CaSc₂Se₄ (space group No. 10) by r²SCAN+rVV10 => bulk modulus K 52 GPa
Li₂MgAl₂S₅ (space group No. 4) by DFT (r2SCAN) => bulk modulus K 49 GPa
Zn₄Sb₂Te₃ (space group No. 17) by r²SCAN+rVV10 => bulk modulus K 48 GPa
elpasolite Rb₂NaCrF₆ by r²SCAN+U => bulk modulus K 49 GPa
Cu₂NiIn (space group No. 59) by DFT (r2SCAN) => bulk modulus K 144 GPa
TiW₄ (space group No. 139) by DFT (r2SCAN) => bulk modulus K 262 GPa
Ba₄ZnInNb₂O₁₂ (space group No. 123) by DFT (r2SCAN) => bulk modulus K 138 GPa
HfTe (space group No. 187) by DFT (r2SCAN) => bulk modulus K 108 GPa
Rb₂PbBr₄ (space group No. 61) by r²SCAN+rVV10 => bulk modulus K 13 GPa
AgGaP₂S₆ (space group No. 61) by r²SCAN+rVV10 => bulk modulus K 21 GPa
PuB6O12 (space group R-3) by r²SCAN+rVV10 => bulk modulus K 53 GPa
KY6O6 (space group I4/mmm) by r²SCAN+rVV10 => bulk modulus K 42 GPa
InAlBr₆ (space group No. 146) by r²SCAN+rVV10 => bulk modulus K 18 GPa
NbMo₆Se₈ (space group No. 1) by DFT-PBEsol => bulk modulus K 67 GPa
Ir₃Ge₇ (space group No. 229) by DFT-PBEsol => bulk modulus K 163 GPa
MgGaAlSi10O24 (space group P1) by DFT-PBEsol => bulk modulus K 50 GPa